Calculated properties

According to DFT (r2SCAN), wurtzite ZnTe (P63mc) (at 2 GPa) has a cell length a of 4.257 angstrom, a c lattice constant of 7.017 angstrom, a density of 5.819 g cm⁻³, a mean NN distance of 2.614 angstrom, a shortest bond length from Zn to its first coordination sphere of 2.614 angstrom and a longest Zn–neighbour distance in the first coordination sphere of 2.618 angstrom. When ZnTe (F-43m) at ambient pressure is measured, the density is 5.72 g/cm³. When ZnTe (hexagonal high-temperature form, P63mc) at ambient pressure is measured, a = 4.31, c = 7.09 Å (high-temperature form, above 430 C).
According to PET-OMat-S (machine-learned potential), tetragonal Ta7Ni (P4/mmm) has a heat of formation of 0.01 eV/atom.
At the hybrid DFT (HSE06) level, tetragonal SnSrC (P4/nmm) shows a bulk modulus B of 47 GPa.
At the DFT (r2SCAN) level, rhombohedral Pt3Ni (R-3m) (remark: doubtful) shows a volume of 14.4 Å³ per atom.